Relaxed structures from a DFT study of these cases:
- an O vacancy with added 2 H near the interface of SiO2 on Si(001) (model 2)
- an O vacancy near the interface of SiO2 on Si(001) (model 2)

They can include metastable forms and reference structures, such as a clean host or a free molecule. Learned potentials proposed many of the starting structures, and made any amorphous part.

A periodic cell (H8O83Si167, charge +1, net moment 1 μB), relaxed in r2SCAN:
258
Lattice="12.1738 0 0 0 12.1738 0 0.0833 -0.0539 29.9199" pbc="T T T"
H 12.126 8.18 0.059
Si 9.063 6.946 0.197
Si 7.014 10.744 0.53
Si 4.104 5.248 0.659
O 7.85 7.927 0.67
Si 0.929 0.403 0.802
O 8.602 5.567 0.914
H 3.517 1.232 1.121
Si 10.052 3.004 1.078
O 3.859 6.797 1.062
Si 11.156 7.753 1.083
O 2.033 11.419 1.15
Si 4.905 1.757 1.21
Si 0.015 4.095 1.21
Si 10.899 11.64 1.251
Si 7.306 8.844 1.932
O 2.97 9.098 1.898
Si 6.137 0.05 2.206
Si 8.725 4.59 2.221
Si 1.123 2.332 2.287
Si 4.73 3.757 2.361
Si 3.531 7.648 2.414
Si 9.906 1.145 2.473
Si 12.044 6.066 2.456
Si 10.979 9.651 2.46
Si 2.501 10.564 2.46
Si 6.728 4.277 3.528
Si 5.579 8.003 3.512
Si 7.915 0.665 3.633
Si 9.016 9.195 3.624
Si 4.345 11.502 3.616
Si 2.946 3.007 3.669
Si 1.778 6.674 3.705
Si 10.26 5.463 3.815
Si 0.614 10.227 3.832
Si 11.631 1.819 3.863
Si 6.12 6.13 4.896
Si 3.664 1.169 4.974
Si 7.294 2.484 4.988
Si 2.384 4.837 5.046
Si 9.625 7.353 5.04
Si 4.925 9.717 5.016
Si 8.475 11 5.02
Si 0.025 12.113 5.126
Si 10.96 3.662 5.152
Si 1.209 8.43 5.165
Si 5.47 1.843 6.35
Si 4.275 5.489 6.306
Si 1.873 0.582 6.41
Si 9.094 3.051 6.422
Si 7.84 6.718 6.41
Si 11.48 7.9 6.434
Si 3.083 9.105 6.405
Si 6.686 10.374 6.412
Si 10.316 11.557 6.41
Si 0.601 4.285 6.48
Si 6.072 0.026 7.745
Si 4.869 3.674 7.718
Si 3.663 7.277 7.745
Si 9.722 1.216 7.765
Si 1.237 2.416 7.769
Si 8.488 4.888 7.768
Si 12.132 6.102 7.816
Si 7.263 8.544 7.775
Si 10.92 9.74 7.783
Si 2.455 10.933 7.767
Si 7.899 0.615 9.112
Si 11.568 1.814 9.118
Si 3.046 3.07 9.115
Si 6.666 4.273 9.13
Si 1.811 6.738 9.125
Si 5.439 7.932 9.134
Si 9.09 9.147 9.134
Si 0.601 10.357 9.116
Si 4.256 11.602 9.117
Si 10.3 5.485 9.157
Si 12.185 -0.006 10.503
Si 3.647 1.239 10.492
Si 7.274 2.418 10.474
Si 10.938 3.632 10.476
Si 2.42 4.899 10.467
Si 6.075 6.116 10.488
Si 9.707 7.335 10.495
Si 1.197 8.553 10.511
Si 4.823 9.772 10.476
Si 8.515 10.98 10.493
Si 9.102 2.995 11.822
Si 0.579 4.298 11.818
Si 4.237 5.513 11.834
Si 6.651 10.41 11.797
Si 1.838 0.622 11.875
Si 5.46 1.834 11.872
Si 7.885 6.751 11.856
Si 11.517 7.967 11.861
Si 3.007 9.211 11.873
Si 10.36 11.559 11.869
Si 8.491 4.847 13.113
Si 6.024 -0.02 13.238
Si 9.736 1.19 13.231
Si 1.239 2.49 13.166
Si 4.876 3.692 13.197
Si 12.085 6.112 13.173
Si 3.622 7.351 13.169
Si 7.282 8.64 13.168
Si 10.96 9.764 13.305
Si 2.42 10.995 13.33
Si 11.599 1.9 14.517
Si 3.058 3.087 14.546
Si 6.716 4.301 14.543
Si 10.231 5.468 14.519
Si 1.737 6.788 14.454
Si 5.466 7.997 14.491
Si 7.868 0.546 14.56
Si 9.051 9.258 14.613
Si 0.587 10.423 14.733
Si 4.268 11.538 14.73
Si 7.414 2.45 15.815
Si 2.489 5.017 15.767
Si 6.297 6.248 15.809
Si 9.277 7.241 15.766
Si 10.985 3.693 15.916
Si 12.16 0.183 16.01
Si 3.683 1.297 15.969
Si 1.144 8.484 16.003
Si 4.841 9.606 16.105
Si 8.463 11.021 16.13
O 7.796 6.758 16.416
H 11.846 6.086 16.538
Si 11.36 7.432 16.923
Si 4.191 6.067 17.051
Si 10.101 0.271 17.224
Si 5.607 2.005 17.19
Si 9.332 2.586 17.195
Si 0.716 4.321 17.172
Si 3.202 8.274 17.318
Si 1.876 0.703 17.369
Si 6.728 10 17.525
O 5.458 3.43 17.97
H 2.273 11.618 18.055
O 6.017 0.914 18.318
H 0.464 5.262 18.308
Si 1.644 2.729 18.561
O 11.278 7.478 18.56
O 9.034 3.295 18.659
Si 4.344 4.378 18.671
O 10.44 9.955 18.795
O 3.023 8.562 18.926
O 3.075 3.415 18.979
Si 6 11.634 19.018
Si 7.267 8.428 19.342
Si 10.624 11.498 19.279
O 6.317 7.094 19.444
O 8.84 7.986 19.438
Si 10.379 8.482 19.455
O 4.512 11.374 19.61
O 12.15 11.742 19.805
O 0.747 2.747 19.91
O 4.924 4.917 20.077
Si 8.976 3.087 20.268
O 7.027 11.64 20.27
Si 3.003 8.319 20.534
O 9.646 11.809 20.537
O 8.088 1.793 20.611
Si 5.454 6.343 20.62
H 6.954 9.201 20.562
O 10.466 2.8 20.801
O 2.357 0.016 20.855
O 11.075 8.602 20.895
Si 8.219 0.239 21.026
O 8.329 4.363 21.029
O 4.161 7.263 20.976
O 1.524 7.856 20.989
Si 3.688 11.265 20.996
Si 12.006 2.658 21.227
Si 0.776 12.058 21.191
O 3.298 9.724 21.257
Si 0.075 7.842 21.715
O 11.76 6.305 21.773
O 0.16 1.212 21.875
O 6.407 5.965 21.881
O 0.637 10.85 22.226
O 4.614 11.73 22.226
O 0.144 3.784 22.321
Si 7.381 4.728 22.306
H 8.103 0.058 22.473
O 6.565 3.389 22.735
Si 12.033 5.236 22.943
O 0.092 8.553 23.181
Si 12.215 10.138 23.535
O 8.253 5.17 23.602
O 1.171 5.751 23.713
Si 4.61 0.001 23.775
O 4.953 1.572 23.79
O 10.715 10.706 23.772
O 10.827 5.278 24
Si 6.123 2.625 24.096
O 3.143 11.877 24.391
Si 9.45 4.756 24.619
O 5.718 11.397 24.642
O 9.59 3.143 24.733
O 7.358 1.827 24.795
O 0.97 10.447 24.833
O 8.214 10.619 24.769
O 5.597 6.35 24.938
O 6.321 8.872 24.947
O 3.249 5.163 25.018
Si 9.738 11.066 25.012
O 5.535 3.735 25.104
O 9.686 0.508 25.224
Si 1.667 5.373 25.188
Si 6.734 10.379 25.349
Si 8.854 1.885 25.427
Si 4.761 5.082 25.496
Si 2.384 10.942 25.462
O 0.975 3.956 25.614
Si 6.05 7.589 25.87
O 3.313 9.679 25.865
O 9.228 5.429 26.08
O 1.301 6.598 26.19
O 10.317 10.152 26.213
O 2.907 2.409 26.576
O 7.39 7.221 26.698
O 0.443 1.536 26.816
Si 1.375 2.885 26.77
O 4.872 7.899 26.934
O 2.133 11.722 26.854
O 8.76 2.204 27.009
O 6.682 10.525 26.983
O 4.748 5.162 27.114
H 3.628 2.659 27.164
Si 8.291 6.009 27.264
Si 3.734 8.981 27.274
O 12.023 8.482 27.49
Si 1.1 7.414 27.576
Si 11.13 9.851 27.563
Si 0.9 0.205 27.656
O 7.322 4.803 27.773
O 2.432 8.279 27.926
O 12.001 11.189 27.856
O 5.436 2.917 28.081
O 1.141 3.67 28.151
Si 5.783 4.508 28.152
O 5.498 0.288 28.256
O 4.41 10.05 28.304
Si 5.824 10.861 28.343
O 9.283 0.136 28.49
Si 8.871 1.704 28.524
O 9.155 6.595 28.512
O 0.915 6.267 28.727
O 10.002 9.766 28.755
Si 5.861 1.667 29.031
O 1.28 0.717 29.154
O 7.455 1.8 29.296
Si 1.308 4.778 29.289
O 9.871 2.636 29.391
O 5.493 5.127 29.611
Si 9.389 11.075 29.57
O 2.878 4.718 29.751

A periodic cell (H8O83Si167, charge +1, net moment 1 μB), relaxed in r2SCAN:
258
Lattice="12.1738 0 0 0 12.1738 0 0.0833 -0.0539 29.9199" pbc="T T T"
H 12.113 8.178 0.055
Si 9.053 6.949 0.207
Si 7.035 10.749 0.548
Si 4.091 5.235 0.655
O 7.837 7.938 0.652
Si 0.925 0.412 0.81
O 8.58 5.581 0.932
O 3.836 6.786 1.042
H 3.511 1.225 1.113
Si 10.046 3.009 1.081
Si 11.149 7.754 1.084
O 2.031 11.42 1.127
Si 4.897 1.753 1.207
Si 0.008 4.092 1.213
Si 10.903 11.648 1.255
Si 7.303 8.839 1.933
O 2.965 9.093 1.87
Si 6.135 0.054 2.205
Si 8.716 4.587 2.225
Si 1.118 2.333 2.292
Si 4.723 3.752 2.359
Si 3.519 7.642 2.395
Si 2.497 10.559 2.436
Si 9.904 1.151 2.471
Si 12.035 6.064 2.454
Si 10.976 9.654 2.454
Si 6.721 4.269 3.524
Si 5.567 7.995 3.488
Si 7.913 0.663 3.624
Si 9.015 9.186 3.611
Si 4.336 11.492 3.595
Si 2.941 3.004 3.667
Si 1.775 6.673 3.69
Si 10.255 5.457 3.812
Si 0.618 10.222 3.811
Si 11.629 1.812 3.864
Si 6.109 6.125 4.882
Si 3.656 1.157 4.953
Si 7.29 2.477 4.978
Si 2.373 4.837 5.035
Si 9.618 7.349 5.033
Si 4.916 9.709 4.995
Si 8.469 10.994 5.002
Si 10.953 3.654 5.146
Si 0.026 12.104 5.112
Si 1.198 8.428 5.15
Si 5.464 1.822 6.325
Si 4.27 5.479 6.291
Si 1.871 0.564 6.395
Si 9.092 3.034 6.411
Si 7.833 6.706 6.392
Si 11.478 7.889 6.418
Si 3.078 9.096 6.379
Si 6.679 10.359 6.383
Si 10.311 11.542 6.385
Si 0.598 4.271 6.47
Si 6.069 0.009 7.718
Si 9.715 1.194 7.747
Si 4.853 3.647 7.688
Si 8.477 4.872 7.746
Si 3.655 7.277 7.719
Si 2.456 10.922 7.748
Si 1.227 2.396 7.751
Si 12.121 6.089 7.798
Si 7.255 8.538 7.752
Si 10.91 9.733 7.762
Si 7.894 0.578 9.089
Si 11.561 1.782 9.101
Si 3.042 3.033 9.094
Si 6.659 4.231 9.089
Si 10.297 5.461 9.134
Si 1.811 6.723 9.095
Si 5.433 7.927 9.106
Si 9.084 9.13 9.111
Si 0.592 10.347 9.088
Si 4.259 11.577 9.095
Si 7.255 2.376 10.442
Si 10.92 3.602 10.448
Si 2.419 4.878 10.421
Si 6.055 6.083 10.413
Si 3.632 1.199 10.477
Si 9.7 7.319 10.462
Si 1.198 8.552 10.47
Si 4.838 9.771 10.468
Si 8.509 10.956 10.486
Si 12.172 12.143 10.498
Si 5.45 1.779 11.846
Si 9.09 2.933 11.785
Si 0.584 4.268 11.759
Si 4.249 5.48 11.779
Si 7.863 6.693 11.774
Si 11.521 7.963 11.818
Si 3.002 9.212 11.837
Si 6.664 10.384 11.82
Si 1.823 0.579 11.874
Si 10.346 11.53 11.873
Si 8.437 4.795 13.028
Si 1.23 2.475 13.125
Si 4.87 3.652 13.143
Si 12.107 6.103 13.086
Si 3.643 7.345 13.075
Si 7.273 8.542 13.12
Si 9.709 1.157 13.239
Si 10.961 9.734 13.306
Si 6.018 12.136 13.267
Si 2.394 10.953 13.35
Si 1.788 6.754 14.348
Si 10.238 5.392 14.352
Si 11.593 1.892 14.474
Si 3.063 3.059 14.489
Si 6.712 4.214 14.499
Si 5.452 7.947 14.451
Si 7.857 0.53 14.614
Si 9.045 9.141 14.567
Si 4.24 11.51 14.745
Si 0.55 10.392 14.796
Si 9.174 7.046 15.59
Si 2.508 5.007 15.678
Si 6.228 6.153 15.727
Si 10.975 3.732 15.812
Si 3.713 1.323 15.945
Si 7.447 2.457 15.903
Si 0.062 0.267 16.021
Si 1.229 8.384 15.964
Si 8.263 10.807 16.013
Si 4.823 9.55 16.079
O 7.76 6.626 16.325
H 10.388 7.1 16.696
H 9.439 11.432 16.851
Si 0.561 4.742 17
Si 4.198 6.029 17.013
Si 5.593 1.992 17.205
Si 11.98 7.008 17.25
Si 1.838 1.1 17.328
Si 9.399 2.744 17.253
Si 3.24 8.22 17.3
Si 10.475 0.662 17.489
Si 6.672 9.887 17.535
O 5.278 3.303 18.112
O 6.036 0.819 18.229
H 2.134 0.069 18.354
Si 1.425 3.176 18.515
O 9.135 3.52 18.691
Si 4.287 4.436 18.701
O 11.533 7.564 18.699
O 10.49 10.047 18.788
O 3.015 8.535 18.897
O 2.855 3.756 19.048
Si 6.02 11.582 19.001
O 8.99 7.956 19.271
Si 7.399 8.387 19.326
Si 10.484 8.568 19.439
Si 10.726 11.558 19.381
O 6.423 7.088 19.52
O 4.545 11.369 19.637
O 0.494 2.967 19.809
O 0.064 11.649 19.964
O 4.935 4.968 20.076
O 7.081 11.624 20.222
Si 8.948 3.165 20.27
O 8.057 1.828 20.395
Si 2.999 8.338 20.515
H 7.231 9.195 20.55
O 9.678 11.869 20.58
Si 5.476 6.374 20.653
O 2.447 0.095 20.925
O 11.091 8.724 20.919
Si 8.222 0.317 20.96
O 10.357 2.811 20.965
O 8.258 4.402 21.046
O 4.188 7.318 20.958
O 1.522 7.866 20.977
Si 3.73 11.277 21.029
Si 11.94 2.765 21.23
O 3.256 9.752 21.226
Si 0.874 -0.037 21.285
Si 0.084 7.927 21.731
O 0.249 1.347 21.821
O 11.711 6.412 21.81
O 6.357 5.974 21.954
O 0.133 3.896 22.296
O 4.672 11.658 22.273
H 8.062 0.256 22.413
Si 7.336 4.732 22.35
O 0.761 11.03 22.424
O 6.544 3.368 22.738
Si 12.001 5.323 22.962
O 0.158 8.648 23.181
O 8.217 5.156 23.64
Si 0.087 10.21 23.621
O 1.135 5.828 23.738
Si 4.628 -0.027 23.814
O 4.947 1.548 23.794
O 10.74 10.738 23.805
O 10.786 5.312 24.003
Si 6.104 2.614 24.109
O 3.155 11.85 24.416
Si 9.433 4.753 24.641
O 9.592 3.141 24.737
O 5.735 11.404 24.707
O 7.35 1.838 24.808
O 8.223 10.605 24.778
O 3.237 5.192 24.987
O 5.595 6.345 24.958
O 6.316 8.869 24.966
O 0.971 10.45 24.961
Si 9.741 11.072 25.037
O 5.506 3.734 25.094
O 9.671 0.512 25.243
Si 1.659 5.403 25.193
Si 8.846 1.893 25.442
Si 6.752 10.366 25.384
Si 4.738 5.081 25.498
Si 2.41 10.951 25.532
O 0.964 3.979 25.591
Si 6.052 7.583 25.89
O 3.338 9.687 25.922
O 9.225 5.414 26.103
O 1.318 6.611 26.22
O 10.322 10.155 26.231
O 2.917 2.489 26.533
O 7.4 7.221 26.702
O 0.462 1.544 26.799
Si 1.372 2.91 26.751
O 2.187 11.765 26.907
O 8.753 2.219 27.019
O 4.88 7.883 26.963
O 6.714 10.496 27.017
O 4.715 5.144 27.115
H 3.612 2.626 27.186
Si 8.282 6.001 27.28
Si 3.755 8.972 27.324
O 12.041 8.494 27.507
Si 1.111 7.422 27.609
Si 11.148 9.863 27.578
Si 0.915 0.231 27.669
O 7.296 4.8 27.763
O 12.025 11.203 27.848
O 2.446 8.278 27.969
O 5.428 2.9 28.073
O 1.118 3.687 28.131
Si 5.76 4.495 28.148
O 5.52 0.275 28.256
O 4.442 10.033 28.35
Si 5.854 10.85 28.375
O 9.281 0.143 28.489
Si 8.868 1.711 28.532
O 9.149 6.579 28.524
O 0.917 6.27 28.749
O 10.021 9.78 28.767
Si 5.862 1.659 29.034
O 1.263 0.76 29.165
O 7.453 1.809 29.304
Si 1.3 4.77 29.293
O 9.871 2.644 29.391
O 5.48 5.113 29.607
Si 9.397 11.088 29.579
O 2.872 4.689 29.743

A periodic cell (H8O83Si167), relaxed in r2SCAN:
258
Lattice="12.1738 0 0 0 12.1738 0 0.0833 -0.0539 29.9199" pbc="T T T"
H 12.119 8.185 0.052
Si 9.068 6.96 0.207
Si 7.026 10.755 0.531
Si 4.105 5.251 0.664
O 7.848 7.941 0.658
Si 0.933 0.413 0.808
O 8.601 5.583 0.92
H 3.526 1.24 1.101
Si 10.059 3.016 1.082
O 3.846 6.8 1.053
Si 11.162 7.764 1.09
O 2.04 11.427 1.138
Si 4.911 1.767 1.211
Si 0.021 4.106 1.217
Si 10.907 11.65 1.25
Si 7.309 8.851 1.933
O 2.976 9.104 1.881
Si 6.141 0.059 2.205
Si 8.728 4.598 2.223
Si 1.129 2.34 2.29
Si 4.731 3.763 2.367
Si 3.53 7.654 2.41
Si 9.913 1.157 2.471
Si 12.048 6.075 2.462
Si 10.987 9.664 2.461
Si 2.506 10.569 2.451
Si 6.733 4.282 3.529
Si 5.579 8.008 3.498
Si 7.921 0.671 3.628
Si 9.023 9.199 3.614
Si 4.346 11.503 3.609
Si 2.95 3.011 3.675
Si 1.787 6.682 3.703
Si 10.263 5.467 3.815
Si 0.628 10.231 3.824
Si 11.638 1.819 3.865
Si 6.121 6.136 4.891
Si 3.668 1.169 4.971
Si 7.299 2.487 4.985
Si 2.382 4.843 5.047
Si 9.627 7.359 5.038
Si 4.928 9.721 5.01
Si 8.48 11.004 5.011
Si 10.962 3.662 5.15
Si 0.036 12.115 5.123
Si 1.21 8.437 5.164
Si 5.476 1.838 6.345
Si 4.282 5.49 6.301
Si 1.881 0.572 6.41
Si 9.103 3.042 6.421
Si 7.847 6.716 6.402
Si 11.487 7.898 6.428
Si 3.09 9.101 6.396
Si 6.693 10.37 6.399
Si 10.322 11.552 6.398
Si 0.604 4.277 6.48
Si 6.084 0.021 7.735
Si 4.87 3.67 7.709
Si 3.668 7.28 7.74
Si 9.726 1.204 7.762
Si 1.234 2.405 7.767
Si 8.491 4.883 7.759
Si 12.127 6.098 7.81
Si 7.27 8.544 7.766
Si 10.92 9.74 7.775
Si 2.465 10.927 7.764
Si 7.909 0.591 9.113
Si 11.57 1.788 9.123
Si 3.05 3.055 9.106
Si 6.678 4.255 9.116
Si 1.816 6.727 9.113
Si 5.453 7.926 9.125
Si 9.096 9.137 9.129
Si 0.6 10.348 9.106
Si 4.272 11.579 9.105
Si 10.307 5.473 9.153
Si 3.651 1.216 10.469
Si 7.276 2.398 10.465
Si 10.93 3.613 10.468
Si 2.415 4.888 10.453
Si 6.089 6.103 10.463
Si 9.709 7.328 10.488
Si 1.2 8.55 10.493
Si 4.856 9.769 10.478
Si 8.519 10.962 10.505
Si 12.18 12.142 10.518
Si 5.463 1.784 11.848
Si 9.105 2.968 11.817
Si 0.576 4.277 11.804
Si 4.257 5.49 11.794
Si 7.892 6.739 11.845
Si 3.018 9.209 11.839
Si 6.679 10.368 11.837
Si 1.849 0.6 11.863
Si 11.523 7.961 11.852
Si 10.356 11.518 11.9
Si 1.23 2.465 13.149
Si 4.861 3.644 13.141
Si 8.473 4.83 13.087
Si 12.07 6.098 13.146
Si 3.65 7.349 13.096
Si 9.719 1.167 13.239
Si 7.351 8.608 13.214
Si 2.45 10.986 13.318
Si 6.037 12.133 13.257
Si 10.976 9.725 13.35
Si 1.784 6.74 14.356
Si 11.594 1.866 14.502
Si 3.062 3.055 14.509
Si 6.69 4.23 14.482
Si 10.222 5.439 14.492
Si 5.473 7.964 14.456
Si 7.872 0.518 14.601
Si 0.64 10.402 14.743
Si 4.28 11.509 14.749
Si 9.147 9.15 14.774
Si 2.489 4.995 15.703
Si 6.163 6.139 15.73
Si 7.396 2.447 15.844
Si 9.13 7.041 15.838
Si 10.963 3.679 15.86
Si 1.371 8.412 15.931
Si 12.159 0.177 16.029
Si 3.67 1.291 15.962
Si 4.923 9.573 16.107
Si 8.512 10.997 16.171
O 7.634 6.588 16.401
Si 11.377 8.708 16.76
Si 0.632 4.509 17.048
Si 4.165 6.008 17.037
H 9.98 7.019 17.066
Si 5.575 1.982 17.196
Si 9.337 2.618 17.204
Si 10.11 0.288 17.266
Si 3.316 8.245 17.3
Si 1.818 0.887 17.361
Si 6.797 9.955 17.546
H 0.235 5.726 17.819
O 5.335 3.321 18.093
O 6.042 0.831 18.238
H 2.188 11.901 18.212
O 11.431 8.32 18.363
Si 1.492 2.959 18.534
O 9.1 3.38 18.664
Si 4.285 4.386 18.711
O 3.044 8.561 18.895
Si 6.039 11.597 19.02
O 2.917 3.578 19.066
O 8.947 7.802 19.315
Si 7.387 8.362 19.314
O 9.843 10.189 19.284
Si 10.468 11.678 19.437
O 6.346 7.106 19.486
Si 10.312 8.668 19.489
O 4.541 11.373 19.616
O 0.506 2.878 19.82
O 12.048 11.671 19.863
O 4.912 4.95 20.091
Si 8.903 3.216 20.266
O 7.072 11.704 20.271
O 7.876 2.002 20.544
Si 2.997 8.34 20.5
H 7.234 9.168 20.547
Si 5.444 6.373 20.638
O 9.648 0.124 20.692
O 2.326 0.027 20.79
O 1.519 7.861 20.949
O 11.067 8.581 20.894
O 10.327 2.889 20.953
O 8.272 4.515 21.003
O 4.155 7.302 20.974
Si 3.663 11.285 20.967
Si 8.107 0.486 21.054
Si 11.904 2.718 21.22
O 3.26 9.749 21.229
Si 0.753 12.081 21.176
Si 0.086 7.852 21.701
O 0.151 1.269 21.798
O 11.772 6.317 21.781
O 6.345 6.014 21.943
O 4.561 11.762 22.214
O 0.143 3.803 22.327
Si 7.361 4.801 22.327
O 0.672 10.93 22.28
H 7.91 0.348 22.499
O 6.594 3.433 22.764
Si 12.04 5.253 22.954
O 0.125 8.587 23.156
Si 12.236 10.163 23.547
O 8.263 5.232 23.607
O 1.181 5.767 23.718
Si 4.603 0.023 23.765
O 4.971 1.59 23.772
O 10.726 10.713 23.777
O 10.836 5.301 24.014
Si 6.131 2.647 24.106
O 3.146 11.911 24.411
Si 9.451 4.786 24.622
O 5.719 11.399 24.604
O 9.575 3.17 24.718
O 7.355 1.845 24.818
O 8.217 10.645 24.757
O 6.337 8.883 24.943
O 0.981 10.452 24.856
O 3.258 5.199 25.023
O 5.619 6.357 24.953
Si 9.743 11.085 25.01
O 5.524 3.745 25.114
O 9.693 0.53 25.209
Si 1.675 5.391 25.194
Si 6.737 10.398 25.335
Si 8.86 1.907 25.428
Si 4.766 5.1 25.51
Si 2.396 10.962 25.476
O 0.992 3.967 25.609
Si 6.067 7.606 25.877
O 3.336 9.703 25.865
O 9.233 5.446 26.087
O 1.299 6.613 26.194
O 10.315 10.172 26.214
O 2.92 2.437 26.591
O 7.405 7.245 26.708
O 0.458 1.548 26.81
Si 1.384 2.903 26.775
O 4.882 7.916 26.933
O 2.147 11.736 26.87
O 8.79 2.225 27.008
O 6.678 10.551 26.966
O 4.749 5.179 27.126
H 3.635 2.676 27.191
Si 8.298 6.026 27.275
Si 3.747 9.001 27.276
O 12.029 8.5 27.488
Si 1.106 7.431 27.582
Si 11.132 9.869 27.564
Si 0.908 0.222 27.662
O 7.322 4.821 27.771
O 12.006 11.206 27.847
O 2.44 8.3 27.917
O 5.441 2.932 28.081
O 1.128 3.693 28.146
Si 5.786 4.522 28.161
O 5.51 0.306 28.253
O 4.423 10.067 28.305
Si 5.839 10.879 28.344
O 9.287 0.149 28.485
Si 8.885 1.72 28.525
O 9.167 6.604 28.519
O 0.933 6.284 28.731
O 10.005 9.782 28.752
Si 5.87 1.683 29.036
O 1.28 0.738 29.157
O 7.465 1.825 29.285
Si 1.314 4.79 29.296
O 9.885 2.649 29.39
O 5.5 5.137 29.62
Si 9.394 11.092 29.574
O 2.889 4.714 29.736
